First-principles data

Within B2GP-PLYP-D3(BJ)//ωB97X-D3(BJ), the gas-phase dissociative ionization e⁻ + GeMe3(dmp) → GeMe3 + dmp⁺ (rearranged) + 2 e⁻ (dmp: 3-dimethylaminopropyl) (remark: not checked against measurements) is found to have a thermochemical onset at 0 K of 8.23 eV. Within r2SCAN ΔSCF on r2SCAN+rVV10 geometries, an N atom (bonded to H and 2 C, and to Ir of the surface; donating an H bond to O) of intact adsorbed HNEt2 on Ir(111), with a quarter layer of O in fcc hollows (2×2) (coverage 0.98 per nm²) (remark: its lab check passed, but had no case like this) is found to have a N 1s core-level binding energy relative to E_F (calibrated against one experimental peak) of 399.29 eV. Within PBEsol on HSE06 geometries, the (C_Al + Si_Al) complex in alpha-Al2O3 (charge -1, spin 1/2, about C1 symmetry, nucleus: Al with 6 O at 1.81 to 2.07 Å, 2.82 Å from the atom with the most spin) is found to have an aluminum-27 nuclear quadrupole coupling eQV_zz/h of 2.51 MHz and a Voronoi spin population of the atom of 0.008 electrons. Within r2SCAN+rVV10, one Kr atom in a-Sc2O3 (at one cell's lowest site, centred 0.6 Å from the nearest atom of the undisturbed glass, closest contact Kr to Sc 2.86 Å, at rest) (remark: a learned potential made the glass; bonds of the glass change) is found to have a krypton partial charge from Bader analysis of -0.02 e, a maximum displacement d_max of any glass atom of 3.10 angstrom, an energy cost of deforming the glass of 1.04 eV and a residual network strain energy once the penetrant is removed of 0.91 eV. polar Pca2₁ ZrO2 with cation-site Al and anion-site Cl fractions of 6.25% and 3.12% respectively (stress-free, one quasi-random Zr30Al2O62Cl2 cell) was studied in r²SCAN (remark: not checked against measurements), where its a-axis lattice constant equals 5.352 angstrom, its cell parameter b equals 5.076 angstrom and its unit-cell parameter c equals 5.113 angstrom. An O atom (bonded to 3 In and 1 Ga; 2.92 Å from the defect) at an O vacancy (charge +2; the missing O was bonded to 3 In and 1 Ga; nearest metals In at 2.1 Å, Ga at 2.4 Å, In at 2.5 Å, In at 2.7 Å and Ga at 3.3 Å) in amorphous In-Ga-O with In:Ga = 3:1 was studied in LAK on r2SCAN geometries (remark: such values missed their lab check; a learned potential made the glass), where its C_Q(¹⁷O) equals 1.87 MHz. the •Ge≡Ge3 defect near the GeO2/Ge(111) interface (1.0 Å into the Ge from interface 1, total charge 0, reaction: Ge• + H2 → Ge-H + H) was studied in HSE (remark: one path at one site in one model; the released atom ends up bonded, not free; may include a change elsewhere in the stack; not checked against measurements), where its apparent reaction barrier measured from the isolated neutral dangling bond and gaseous H2 equals 1.48 eV and its formation energy of the final state from the neutral dangling bond and gas-phase H2 equals 0.52 eV. Within HSE, the (F_O + V_La) complex in A-La2O3 (charge -3, spin 1/2, on the O site with 4 La at a mean 2.39 Å, about Cs symmetry, nucleus: O with 4 La at 2.33 to 2.43 Å, 2.43 Å from the atom with the most spin, mean of 2 alike) is found to have a ¹⁷O HFC principal value A_ii (lowest in magnitude) of 1.52 MHz, a ¹⁷O principal hyperfine coupling constant (middle by magnitude) of 1.66 MHz, a ¹⁷O HFC principal value A_ii (greatest in magnitude) of -9.75 MHz and a core correction A_1c to the ¹⁷O Fermi-contact hyperfine coupling of 2.66 MHz. The band of the antisymmetric Zr-F stretch of F bonded to three Zr (mixed with the Zr-F stretch of F bonded to two Zr; one mode per cell) on fluorinated monoclinic ZrO2(-111), with 18.0 F per nm² (1.3 nm² cell) was studied in GGA-PBEsol (remark: not checked against measurements; rough, from few k-points), where its sum of the two in-plane components of the infrared intensity per cell equals 83 km/mol. The point defect Fe_i in tetragonal HfSiO4 [I4_1/amd] was studied in r²SCAN, where its nearest-neighbor Fe-O distance (charge state +2) equals 1.98 angstrom, its nearest-neighbor Fe-O distance (charge state +1) equals 2.00 angstrom, its nearest-neighbor Fe-O distance (charge state 0) equals 1.99 angstrom, its nearest-neighbor Fe-O distance (charge state -1) equals 1.94 angstrom and its nearest-neighbor Fe-O distance (charge state -2) equals 1.96 angstrom. Within PBEsol on r2SCAN+rVV10 geometries, a substrate-free ZrO2 film with a thickness of 6 cation layers, cut parallel to the (100) plane of the polar Pca21 crystal (polar axis c, 1×2 cell, bare, doped with 1 Ta for Zr and 1 N for O per 51 Å² cell, dopants in the second cation layer) (remark: the same calculation in r2SCAN+rVV10 missed its lab check; the doped film is only metastable; the doped film is only metastable with the dopants in the middle) is found to have a Ta segregation energy relative to the central layer of the film, negative for favorable segregation of -0.148 eV per Ta. Within optB88-vdW//rev-vdW-DF2, the reaction W(C6H6)2(g) + 12/17 (CH3)3CNH2(g) → W(s) + 42/17 chd(g) + 6/17 N2(g) (chd: 1,3-cyclohexadiene) (remark: this method missed its lab check, putting depositions too far uphill) is found to have an electronic energy of reaction of -0.39 eV, a Gibbs free energy change at 200 °C for gaseous reactants and products each at 1 bar of -1.35 eV, a Gibbs free energy change at 300 °C for gaseous reactants and products each at 1 bar of -1.54 eV and a Gibbs free energy change at 400 °C for gaseous reactants and products each at 1 bar of -1.73 eV.